Simulation summary

Calculations on amorphous Si0.9Mg0.1O1.267N0.422 with r2SCAN+rVV10 (remark: a learned potential made the glass) yield an amorphous limit of thermal conductivity (Cahill–Pohl) at 300 K of 1.2 W m-1 K-1, a Cahill minimum lattice thermal conductivity κ_min at high temperature of 1.5 W m-1 K-1, a longitudinal speed of sound of 6.96 km/s and a shear wave speed of 4.09 km/s. With r2SCAN+rVV10, we obtain for amorphous Ge44Sb19Se37 (remark: a learned potential made the glass; its conductivities tend to be high) an amorphous limit of thermal conductivity (Cahill–Pohl) at 300 K of 0.38 W m-1 K-1, a Cahill minimum lattice thermal conductivity κ_min at high temperature of 0.39 W m-1 K-1, a longitudinal speed of sound of 2.93 km/s and a shear wave speed of 1.65 km/s. With r2SCAN+rVV10, we obtain for amorphous 95.8SiO2·4.2B2O3 (remark: a learned potential made the glass; the cells have voids) an amorphous limit of thermal conductivity (Cahill–Pohl) at 300 K of 1.0 W m-1 K-1, a Cahill minimum lattice thermal conductivity κ_min at high temperature of 1.2 W m-1 K-1, a longitudinal speed of sound of 5.87 km/s and a shear wave speed of 3.42 km/s. With r2SCAN+rVV10, we obtain for amorphous 56.1SnO2·26.6Ga2O3·17.3In2O3 (remark: a learned potential made the glass) an amorphous limit of thermal conductivity (Cahill–Pohl) at 300 K of 0.99 W m-1 K-1, a Cahill minimum lattice thermal conductivity κ_min at high temperature of 1.1 W m-1 K-1, a longitudinal speed of sound of 5.35 km/s and a shear wave speed of 2.75 km/s.